Calculated properties

Calculations on tetragonal Cs4RbCuO2Se [P4/mmm] with r2SCAN+rVV10 yield a CBM effective mass of 0.64 mₑ.

Calculations on Cs2ZnGe2O6 [C2221] with DFT-r2SCAN yield a CBM effective mass of 0.40 mₑ.

With r2SCAN+U+rVV10, we obtain for trigonal Fe2SnBr6Cl2 [P-3] a CBM effective mass of 8.50 mₑ.

Calculations on rhombohedral Ba6Ni5O15 [R32] with r2SCAN+U yield a CBM effective mass of 4.90 mₑ.

With r2SCAN+rVV10, we obtain for C6H6CoNO3P [P-1] a CBM effective mass of 2.50 mₑ.

Calculations on rhombohedral La2H4Po [R-3m] with DFT-r2SCAN yield a CBM effective mass of 1.10 mₑ.

Calculations on orthorhombic Bi2GeS4 [Pnma] with r2SCAN+rVV10 yield a CBM effective mass of 0.35 mₑ.

Calculations on orthorhombic Cs5OCl2F [Cmc2_1] with r2SCAN+rVV10 yield a CBM effective mass of 0.43 mₑ.